Computed values

At the optB88-vdW on rev-vdW-DF2 geometries level, an ordered monolayer of the amine C6H7N (R-NH2 → RNH2*, R = phenyl) on clean Ni(111) (4.81 molecules/nm², 2 per cell) (remark: not checked against measurements; noisy by about 0.05 eV) shows a φ (uncoated substrate) of 5.38 eV.
According to optB88-vdW on rev-vdW-DF2 geometries, an ordered monolayer of the amine C4H11N (R-NH2 → RNH2*, R = butyl) on clean RuO2(110) (2.55 molecules/nm², 1 per cell) (remark: not checked against measurements; r2SCAN+rVV10's magnetism here may be an artefact; noisy by about 0.05 eV) has a φ (uncoated substrate) of 5.75 eV.
At the BEEF-vdW on rev-vdW-DF2 geometries level, an ordered monolayer of the phosphonic acid C8H19O3P (R-PO(OH)2 → RPO3* + H2, R = octyl) on bare Al(111) (4.84 molecules per nm², 1 per cell) (remark: not checked against measurements) shows a φ (uncoated substrate) of 4.32 eV.
At the optB88-vdW on rev-vdW-DF2 geometries level, an ordered monolayer of the phosphonic acid C7H9O3P (R-PO(OH)2 → RPO3H* + ½ H2, R = benzyl) on clean Rh(111) (4.02 molecules/nm², 2 per cell) (remark: not checked against measurements; noisy by about 0.05 eV) shows a φ (uncoated substrate) of 5.46 eV.
At the optB88-vdW on rev-vdW-DF2 geometries level, an ordered monolayer of the thiol C6HF5S (R-SH → RS* + ½ H2, R = pentafluorophenyl) on bare Cu(100) (3.94 molecules per nm², 2 per cell) (remark: not checked against measurements; noisy by about 0.05 eV) shows a φ (uncoated substrate) of 4.86 eV.